Calculated properties

We ran r2SCAN meta-GGA on Pd2CuZn (I-4m2) and found that its ΔHf is -0.3 eV per atom.

When tetragonal Sr2MgMoO6 (strontium magnesium molybdate) (I4/m) is calculated with HSE06 hybrid DFT, the ΔHf is -2.7 eV per atom.

We ran r2SCAN meta-GGA on orthorhombic Ba2CaF6 (Immm) and found that its ΔHf is -4.2 eV per atom.

We ran HSE06 hybrid DFT on tetragonal Na2Pd(CN)4 (I-4) and found that its ΔHf is -0.1 eV per atom.